With r2SCAN+U, we obtain for SrMn<sub>2</sub>O<sub>5</sub> in Cmmm a largest local moment of 2.47 μB, a J<sub>s</sub> of 0.00 T and a magnetic energy difference ΔE = E<sub>other</sub> − E<sub>FM</sub> (lowest-energy other order) of -36 meV per magnetic atom.
Calculations on BaVO<sub>3</sub> in P6<sub>3</sub>/mmc with GGA-PBE yield a largest local moment of 0.17 μB, a J<sub>s</sub> of 0.03 T, an abs(P(E<sub>F</sub>)) of 88 % and a magnetic energy difference ΔE = E<sub>other</sub> − E<sub>FM</sub> (lowest-energy other order) of 0.0 meV per magnetic atom.
With r²SCAN, we obtain for Co4H in Pm-3m a largest local moment of 2.15 μB, a J<sub>s</sub> of 1.79 T and an abs(P(E<sub>F</sub>)) of 74 %.
Calculations on MnSb<sub>2</sub>F<sub>12</sub> in P-1 with r2SCAN+U+rVV10 yield a largest local moment of 4.28 μB, a J<sub>s</sub> of 0.00 T and a magnetic energy difference ΔE = E<sub>other</sub> − E<sub>FM</sub> (lowest-energy other order) of -2 meV per magnetic atom.
With r2SCAN+U, we obtain for La2MnPdO6 in R-3 a largest local moment of 3.72 μB, a J<sub>s</sub> of 0.00 T and a magnetic energy difference ΔE = E<sub>other</sub> − E<sub>FM</sub> (lowest-energy other order) of -8 meV per magnetic atom.
With r2SCAN+U, we obtain for LiNiFe<sub>2</sub>O<sub>4</sub> in P-1 a largest local moment of 3.99 μB, a J<sub>s</sub> of 1.08 T and a magnetic energy difference ΔE = E<sub>other</sub> − E<sub>FM</sub> (lowest-energy other order) of -49 meV per magnetic atom.
With r2SCAN+rVV10, we obtain for La<sub>8</sub>Mg<sub>3</sub>NiMn<sub>4</sub>O<sub>24</sub> in R-3 a largest local moment of 2.50 μB, a J<sub>s</sub> of 0.20 T and a magnetic energy difference ΔE = E<sub>other</sub> − E<sub>FM</sub> (lowest-energy other order) of -4 meV per magnetic atom.
Calculations on KNiCl3 in Imma with r2SCAN+U yield a largest local moment of 1.65 μB, a J<sub>s</sub> of 0.00 T and a magnetic energy difference ΔE = E<sub>other</sub> − E<sub>FM</sub> (lowest-energy other order) of -115 meV per magnetic atom.
Calculations on K<sub>2</sub>CoO<sub>3</sub> in Cmce with HSE yield a largest local moment of 2.96 μB, a J<sub>s</sub> of 0.00 T and a magnetic energy difference ΔE = E<sub>other</sub> − E<sub>FM</sub> (lowest-energy other order) of -212 meV per magnetic atom.
Calculations on Os<sub>2</sub>SiO<sub>4</sub>(PO<sub>4</sub>)<sub>2</sub> in C2/c with r²SCAN yield a largest local moment of 1.23 μB, a J<sub>s</sub> of 0.00 T and a magnetic energy difference ΔE = E<sub>other</sub> − E<sub>FM</sub> (lowest-energy other order) of -89 meV per magnetic atom.
With r²SCAN, we obtain for CeFe2GeC in Cmcm a largest local moment of 2.26 μB, a J<sub>s</sub> of 0.00 T, an abs(P(E<sub>F</sub>)) of 0.0 % and a magnetic energy difference ΔE = E<sub>other</sub> − E<sub>FM</sub> (lowest-energy other order) of -130 meV per magnetic atom.
Calculations on FeCr<sub>2</sub>N<sub>4</sub> in Fd-3m with r²SCAN yield a largest local moment of 3.09 μB, a J<sub>s</sub> of 1.35 T, an abs(P(E<sub>F</sub>)) of 88 % and a magnetic energy difference ΔE = E<sub>other</sub> − E<sub>FM</sub> (lowest-energy other order) of 23 meV per magnetic atom.